Q: What does harmonic transition-state theory on optB88-vdW//rev-vdW-DF2 give for Co(TMEDA)(C$_{2}$H$_{5}$)Cl* + H* → Co(TMEDA)Cl* + C$_{2}$H$_{6}$* on Co(0001) (tmeda: tetramethylethylenediamine) (remark: the same calculation in rev-vdW-DF2 missed its lab check on barriers; the barrier may be far too high, as the path may not begin at the reactant's lowest pose; further bonds break past the saddle)?
A: The log10 of the forward rate constant in s⁻¹ (200 °C, per site at unit coverages) is -0.2, the log10 of the forward rate constant in s⁻¹ (300 °C, per site at unit coverages) is 1.9 and the log10 of the forward rate constant in s⁻¹ (400 °C, per site at unit coverages) is 3.5.